{"formula": "Ca8Cu", "sg": "Fm-3m", "xc": "DFT-PBEsol", "longitudinal acoustic velocity (polycrystalline average) [km/s]": 4.201, "polycrystalline transverse sound velocity [km/s]": 2.297, "Θ_D (elastic) [K]": 227.5}
{"formula": "Ca3ZnO", "sg": "Pm-3m", "xc": "MACE-MPA-0 (machine-learned potential)", "longitudinal acoustic velocity (polycrystalline average) [km/s]": 5.234, "polycrystalline transverse sound velocity [km/s]": 3.026, "Θ_D (elastic) [K]": 352.6}
{"formula": "ordered Mg0.5Cd0.5", "sg": "R-3m", "xc": "DFT-r2SCAN", "longitudinal acoustic velocity (polycrystalline average) [km/s]": 3.625, "polycrystalline transverse sound velocity [km/s]": 1.766, "Θ_D (elastic) [K]": 211.8}
{"formula": "BaSrHgSi", "sg": "F-43m", "xc": "DFT-PBEsol", "longitudinal acoustic velocity (polycrystalline average) [km/s]": 3.254, "polycrystalline transverse sound velocity [km/s]": 1.885, "Θ_D (elastic) [K]": 199.2}
{"formula": "CaMn2O3", "sg": "Cmmm", "xc": "DFT-PBEsol", "longitudinal acoustic velocity (polycrystalline average) [km/s]": 6.606, "polycrystalline transverse sound velocity [km/s]": 3.836, "Θ_D (elastic) [K]": 559.1}
{"formula": "BaSnO3", "sg": "Pm-3m", "case": "at 12 GPa", "experimental value": "BaSnO3 (cubic, Pm-3m) at ambient pressure: longitudinal speed of sound 6373 m/s (ceramic, about 95% dense, ultrasonic pulse-echo), transverse speed of sound 3333 m/s (single crystal, 298 K), Debye temperature 497 K (single crystal, calorimetric)", "xc": "PET-OMat-S (machine-learned potential)", "longitudinal acoustic velocity (polycrystalline average) [km/s]": 6.691, "polycrystalline transverse sound velocity [km/s]": 3.800, "Θ_D (elastic) [K]": 526.5}
{"formula": "FeAlSn", "sg": "I4mm", "xc": "DFT-r2SCAN", "longitudinal acoustic velocity (polycrystalline average) [km/s]": 5.327, "polycrystalline transverse sound velocity [km/s]": 2.889, "Θ_D (elastic) [K]": 385.4}
{"formula": "LiMgPtSb", "sg": "F-43m", "xc": "MACE-MPA-0 (machine-learned potential)", "longitudinal acoustic velocity (polycrystalline average) [km/s]": 3.649, "polycrystalline transverse sound velocity [km/s]": 1.671, "Θ_D (elastic) [K]": 216.1}
{"formula": "Ir3GaC", "sg": "Pm-3m", "xc": "MACE-MPA-0 (machine-learned potential)", "longitudinal acoustic velocity (polycrystalline average) [km/s]": 4.309, "polycrystalline transverse sound velocity [km/s]": 1.888, "Θ_D (elastic) [K]": 267.1}
{"formula": "MoPd12", "sg": "Im-3", "xc": "PET-OMat-S (machine-learned potential)", "longitudinal acoustic velocity (polycrystalline average) [km/s]": 4.414, "polycrystalline transverse sound velocity [km/s]": 2.041, "Θ_D (elastic) [K]": 272.6}
{"formula": "Rh7Ag", "sg": "Fm-3m", "xc": "PET-OMat-S (machine-learned potential)", "longitudinal acoustic velocity (polycrystalline average) [km/s]": 5.508, "polycrystalline transverse sound velocity [km/s]": 3.076, "Θ_D (elastic) [K]": 418.9}
{"formula": "TaWMoCo5", "sg": "Amm2", "xc": "DFT-PBEsol", "longitudinal acoustic velocity (polycrystalline average) [km/s]": 5.690, "polycrystalline transverse sound velocity [km/s]": 2.888, "Θ_D (elastic) [K]": 418.9}
{"formula": "WCu7", "sg": "Fm-3m", "xc": "PET-OMat-S (machine-learned potential)", "longitudinal acoustic velocity (polycrystalline average) [km/s]": 4.508, "polycrystalline transverse sound velocity [km/s]": 1.990, "Θ_D (elastic) [K]": 287.1}
{"formula": "CoAg2Cu2", "sg": "I4/mmm", "xc": "DFT-r2SCAN", "longitudinal acoustic velocity (polycrystalline average) [km/s]": 4.366, "polycrystalline transverse sound velocity [km/s]": 2.051, "Θ_D (elastic) [K]": 286.4}
{"formula": "CoFeAs", "sg": "F-43m", "xc": "DFT-PBEsol", "remark": "doubtful: the cell is unstable against strain in DFT", "longitudinal acoustic velocity (polycrystalline average) [km/s]": 5.766, "polycrystalline transverse sound velocity [km/s]": 2.761, "Θ_D (elastic) [K]": 395.4}
{"formula": "MnCo2Ni", "sg": "P4/mmm", "xc": "DFT-PBEsol", "longitudinal acoustic velocity (polycrystalline average) [km/s]": 6.735, "polycrystalline transverse sound velocity [km/s]": 3.822, "Θ_D (elastic) [K]": 581.4}
{"formula": "Sc4TiAsTe2", "sg": "P2/m", "xc": "DFT-r2SCAN", "remark": "not the ground state", "longitudinal acoustic velocity (polycrystalline average) [km/s]": 4.337, "polycrystalline transverse sound velocity [km/s]": 2.224, "Θ_D (elastic) [K]": 256.9}
{"formula": "LiLuNiSn", "sg": "F-43m", "xc": "PET-OMat-S (machine-learned potential)", "longitudinal acoustic velocity (polycrystalline average) [km/s]": 4.322, "polycrystalline transverse sound velocity [km/s]": 2.589, "Θ_D (elastic) [K]": 332.8}
{"formula": "NiGeO3", "sg": "R32", "case": "R32 order with 88% unlike pairs", "xc": "DFT-PBEsol", "remark": "not the ground state", "longitudinal acoustic velocity (polycrystalline average) [km/s]": 7.530, "polycrystalline transverse sound velocity [km/s]": 4.051, "Θ_D (elastic) [K]": 637.2}
{"formula": "InGaN2", "sg": "Pmc21", "xc": "DFT-r2SCAN", "longitudinal acoustic velocity (polycrystalline average) [km/s]": 6.383, "polycrystalline transverse sound velocity [km/s]": 3.445, "Θ_D (elastic) [K]": 482.0}
{"formula": "MnCu3Te2Se2", "sg": "Cmm2", "xc": "DFT-PBEsol", "longitudinal acoustic velocity (polycrystalline average) [km/s]": 2.933, "polycrystalline transverse sound velocity [km/s]": 1.613, "Θ_D (elastic) [K]": 190.5}
{"formula": "La3Ag3Bi4", "sg": "I-43d", "xc": "MACE-MPA-0 (machine-learned potential)", "longitudinal acoustic velocity (polycrystalline average) [km/s]": 3.167, "polycrystalline transverse sound velocity [km/s]": 1.767, "Θ_D (elastic) [K]": 192.2}
{"formula": "SrCu3Ge4O12", "sg": "Im-3", "case": "on the lattice of SrCu3Sn4O12", "xc": "DFT-r2SCAN", "remark": "doubtful: two programs disagree under PBEsol", "longitudinal acoustic velocity (polycrystalline average) [km/s]": 5.375, "polycrystalline transverse sound velocity [km/s]": 3.193, "Θ_D (elastic) [K]": 467.0}
{"formula": "Al2Ti2O7", "sg": "Fd-3m", "xc": "rigid-ion Morse (force field)", "longitudinal acoustic velocity (polycrystalline average) [km/s]": 9.097, "polycrystalline transverse sound velocity [km/s]": 4.724, "Θ_D (elastic) [K]": 730.4}